Simulation summary

the barium lanthanum antimonide BaLaSb (No. 139) was studied in HSEsol, where its calculated band-gap energy equals 0.00 eV.

Within r²SCAN, the (11-20) surface plane of hafnium gallium nitride Hf2GaN (No. 160) (7.9 Å slab) is found to have an average nearest-neighbor distance of 2.279 Å, an extent of the slab's atomic coordinates along the surface normal of 6.404 Å and a shortest nearest-neighbor distance of 2.071 Å.

A selenium dopant on a bromine site (3-fold site) in cesium lithium bromide Cs3Li2Br5 (No. 8) (1 of 15 replaced) was studied in LC-ωPBE, where its calculated energy gap between occupied and unoccupied states equals 7.272 eV, its net magnetic moment of the simulation cell (spin only) equals 1 μ_B and its maximum atom-resolved spin moment equals 0.595 μ_B.

A zinc dopant on a vanadium site in yttrium vanadium oxide Y2V2O7 (No. 227) (1 of 8 replaced) was studied in r²SCAN, where its N(E) within ~0.4 eV of EF equals 0.190 states/eV per atom, its spin polarisation in the vicinity of the Fermi level equals 99.86 %, its net magnetic moment of the simulation cell (spin only) equals 5 μ_B and its maximum atom-resolved spin moment equals 0.833 μ_B.

The (10-10) surface of La3FeAl3Si2 (P-62m) (18.3 Å film) was studied in r²SCAN, where its work function equals 2.83 eV.

Within LDA, Sc4Te3SeCl4 (Fmm2) (remark: doubtful) is found to have a hole effective mass (harmonic mean over directions) of 0.333 m₀.

Within GGA-PBEsol, Al6In3B2C (No. 12) (remark: doubtful: the cell and its end members may not have kept one structure) is found to have a mixing energy relative to InAl2C and InAl2B in the R-3m structure of 19.73 meV/atom.

The (0 1 0) surface plane of NbW intermetallic (No. 38) (11.2 Å slab) was studied in HSE12s (remark: doubtful: it includes the strain energy of another functional's geometry), where its surface energy γ equals 3.58 J m-2.

Within HISS, Sn substituting for Ta in TaZnAl2 (P4/mmm) (1 in 8) is found to have a N(E) within ~0.4 eV of EF of 0.295 states/eV per atom.

KIrS2 (R3m) was studied in r²SCAN-L, where its electron effective mass m* equals 0.46 m₀.

A neutral arsenic antisite on the phosphorus site in Al2PAs (No. 115) (calculated in a cell of 32 atoms) was studied in WC, where its calculated maximum gap around the Fermi energy equals 1.122 eV and its calculated energy gap between occupied and unoccupied states equals 1.122 eV.

Hf5ZrO2 (C2) was studied in SG4, where its N(E) within ~0.4 eV of EF equals 0.572 states/eV per atom and its mixing energy relative to Zr3O and Hf3O in the P6322 structure equals 0.023 meV/atom.